formula	symmetry	system	lab value	functional	vacuum work function [eV]
Zr3Re2OsSi2B	Amm2	(010) surface	-	r²SCAN	4.1
FeB-type hafnium monosilicide(1 1 0) slab	-	-	-	r²SCAN	3.8
ScTi2N3(1 0 -1) slab	C2/m, no. 12	-	-	r²SCAN	2.5
RbCuAu4(2 0 1) slab	Cmmm, no. 65	-	-	r²SCAN	3.7
Ta4BeSi3As4	P-42m	(001) surface	-	r²SCAN	5.2
Rh2Bi(2 1 1) slab	Fm-3m, no. 225	-	-	r²SCAN	4.1
manganese disilicide(0 0 1) slab	P4/mmm, no. 123	-	-	r²SCAN	5.0
Y2AgGa	Fm-3m	(211) surface	-	r²SCAN	3.3
BaZnIn6(1 1 2) slab	P4/mmm, no. 123	-	-	r²SCAN	3.6
ZrGa2Al(1 1 4) slab	I4/mmm, no. 139	-	-	r²SCAN	3.6
nickel germanide(1 1 0) slab	P2_13, no. 198	spin-unpolarized	-	r²SCAN	4.6
Ag2SeS(0 0 1) slab	I-42d, no. 122	-	-	r²SCAN	5.9
TlCo3O6(0 0 1) slab	Cmcm, no. 63	spin-unpolarized	-	r²SCAN	5.0
MgNiPdIn(1 1 0) slab	F-43m, no. 216	spin-unpolarized	-	r²SCAN	4.3
V4AlC3 MAX phase	P63/mmc	(10-10) surface	-	r²SCAN	4.2
Cr2B	Fddd	(011) surface	Cr2B (Fddd): work function = 2.46 eV (extrapolated to 0 K from linear high-temperature dependence)	r²SCAN	4.0